Simulation summary

| compound | space group | system | theory | result | experimental value |
|---|---|---|---|---|---|
| LuScS2 | P63/mmc, no. 194 | - | DFT (r2SCAN) | atomic volume 18.7 Å3/atom | - |
| SrHBr | P4/nmm, no. 129 | - | r2SCAN+rVV10 | m_e* 0.52 m_e | - |
| Hf2CP | P63/mmc, no. 194 | - | phonons alone in r2SCAN, at 300 K | electron mean free path λ at 300 K (r2SCAN) 5.7 nm | - |
| AgCuZnO4 | Imma, no. 74 | - | DFT (r2SCAN) | ρ 5.88 g/cm3; energy above the convex hull of competing phases 124 meV atom⁻¹; cohesive energy 3.44 eV/atom | - |
| Li6Ba | P4/mmm, no. 123 | - | DFT (r2SCAN) | highest zone-centre vibrational wavenumber excluding the longitudinal-optical (LO) shift 355 cm⁻¹; wavenumber of the softest optical phonon 27 cm⁻¹; frequency ω for in-phase motion of barium and its periodic copies 38 cm⁻¹ | - |
| RbInTe2 | I4/mcm, no. 140 | carriers: electrons | PBEsol, with the gap widened to HSE06's | ε_∞ (scissor-corrected to the HSE06 gap) 6.4; static dielectric constant with the band gap corrected to the HSE06 value 10.1 | - |
| Rb2CaH4 | I4/mmm | - | r2SCAN+rVV10 | ρ 2.45 g/cm3; energy above the convex hull of competing phases 7 meV atom⁻¹; cohesive energy 2.34 eV/atom | - |
| Sr2HgWO6 | C2/m, no. 12 | - | DFT (r2SCAN) | ρ 7.69 g/cm3; energy above the convex hull of competing phases 89 meV atom⁻¹; cohesive energy 5.29 eV/atom | - |
| BiSbS2I2 | Pm, no. 6 | - | DFT (r2SCAN) | atomic volume 37.3 Å3/atom | - |
| BaPt | Cmcm, no. 63 | - | r2SCAN+rVV10 | ρ 9.56 g/cm3; energy above the convex hull of competing phases 44 meV atom⁻¹; cohesive energy 4.98 eV/atom; density of states at the Fermi energy 0.09 per eV per atom | - |
| InOI | Pmmn, no. 59 | - | r2SCAN, averaged at 300 K | avg. m_h* 1.00 m_e | - |
| MgZnO2 | P-6m2, no. 187 | - | hybrid DFT (HSE06) | enthalpy of formation -2.12 eV/atom | - |
| KTlTe2 | P-6m2 | gap: own, wavelength: 2000, thickness: 500 | r2SCAN+rVV10 with independent particles and r2SCAN+rVV10's gap | ε_∞ (IPA) 7.46 | - |
| Sn3SeS2 | Cmc21 | - | DFT (r2SCAN) | atomic volume 26.8 Å3/atom | - |
| Sn(SCN)2 | P-1 | - | r2SCAN+rVV10 | electron effective mass for density of states calculations 1.87 m_e; m*_e along the lightest axis 0.74 m_e; m*_e along the heaviest axis 5.62 m_e; energy of the next band above the CBM at the same k-point, relative to the CBM 0.68 eV; hole DOS mass 2.61 m_e; effective hole mass m_h* along the direction of smallest mass 0.44 m_e | - |
| SrCaTi2O6 | Ama2 | - | DFT (r2SCAN) | dn_avg/dP 9.50 10⁻³ per GPa; maximum stress-optic constant C 23.33 per TPa; maximum acousto-optical figure of merit n⁶p²/(ρv³) for longitudinal sound waves 59.46 10⁻¹⁵ s³/kg; highest value of the Brillouin figure n⁷p²/(ρv) 703.4 10⁻⁹ m² s/kg | - |
| RbNaH2 | P4/nmm, no. 129 | - | r2SCAN+rVV10 | enthalpy of formation -0.27 eV/atom | - |
| K2HgF2 | I4/mmm, no. 139 | - | r2SCAN+rVV10 | net spin moment 0.00 μB per atom | - |
| SbI3Cl8 | P-1, no. 2 | - | r2SCAN+D4 | static ε_r 6.9 | - |
| Ba2Cu2HfSe5 | C2/m | - | r2SCAN+rVV10 | ρ 6.59 g/cm3; energy above the convex hull of competing phases -6 meV atom⁻¹; cohesive energy 4.80 eV/atom | - |
| BaCaHf2O6 | P42mc, no. 105 | - | DFT-PBEsol | ρ 7.74 g/cm3 | - |
| sulvanite-type Cu3NbS4 | P-43m, no. 215 | - | hybrid DFT (HSE06) | enthalpy of formation -0.74 eV/atom | - |
| YbCl2 | Fm-3m, no. 225 | - | r2SCAN+rVV10 | ρ 5.52 g/cm3; energy above the convex hull of competing phases 46 meV atom⁻¹; cohesive energy 4.27 eV/atom | YbCl2 (Pbca): density = 5.27 g/cm³ |
| CuAlTeSe | Pmm2, no. 25 | - | hybrid DFT (HSE06) | enthalpy of formation -0.63 eV/atom | - |
| BiSCl | P3m1, no. 156 | - | r2SCAN+rVV10 with independent particles and r2SCAN+rVV10's gap | ε_∞ (IPA) 7.40; difference in optical absorption threshold between polarizations 0.08 eV | - |
| Na2NiP2 | Cmcm, no. 63 | - | r2SCAN+rVV10 | enthalpy of formation -0.51 eV/atom | - |
| Cs3CuGe4 | Cmcm | - | DFT (r2SCAN) | atomic volume 35.7 Å3/atom | - |
| SrHgGeSe4 | Ama2, no. 40 | - | r2SCAN+rVV10 | ρ 5.78 g/cm3; energy above the convex hull of competing phases -13 meV atom⁻¹; cohesive energy 3.42 eV/atom | density = 5.814 g/cm³ (orthorhombic, 153 K, calculated from the unit cell) |
| K2Al2Sb2O7 | R-3m, no. 166 | - | DFT-PBEsol | net spin moment 0.00 μB per atom | - |
| TiTc2Ge | Fm-3m, no. 225 | - | DFT (r2SCAN) | calculated energy band gap 0.00 eV | - |
| Ti5ON4 | Immm | - | isotropic Eliashberg theory in r2SCAN | isotropic Migdal–Eliashberg critical temperature 23.7 K | - |
| SrPtIr2O6 | C2/m, no. 12 | - | DFT (r2SCAN) | enthalpy of formation -1.19 eV/atom | - |